When loss of one H atom from adsorbed CH2CHCH2 to the surface, forming CH2CHCH* and H*, on Si-terminated NiSi2(111) is calculated with r²SCAN+rVV10//rev-vdW-DF2 (remark: not checked against measurements), the reaction energy relative to isolated adsorbed species, without coadsorbate interactions is 0.10 eV.
We ran RPBE//rev-vdW-DF2 on the elementary step SiHN(C(CH3)(NCH3))(CH3)* → SiH* + Me-amd* on the silicon-terminated (111) surface of CoSi2 (Me-amd: N,N'-dimethylacetamidinate) (remark: not checked against measurements) and found that its reaction energy relative to isolated adsorbed species, without coadsorbate interactions is -0.13 eV.
When the reaction Si-F + HF → Si-F + HF of one molecule with one Si-F bond in F-doped silicon oxide (SiOF) with 7 at.% F (amorphous Si36F8O68 model) (3-bond average, typical sites) is calculated with PBE0-D3(BJ) on r²SCAN+rVV10 geometries (remark: the same calculation in r2SCAN+rVV10 missed its lab check on reaction energies; the glass is a bond-switching model; an exchange, so it measures only a rearrangement of the glass), the energy of reaction (referenced to the free gas and pristine glass, with the byproduct desorbed to the gas phase, negative when favorable) is 0.00 eV.
When the elementary step cyclo-CH(SiI)CHCHCHCH* → (Cp)* + SiI* on the Si termination of IrSi(011) (cell axes b < a < c) is calculated with RPBE//rev-vdW-DF2 (remark: not checked against measurements; an adsorbate has partly split), the reaction energy relative to isolated adsorbed species, without coadsorbate interactions is 0.13 eV.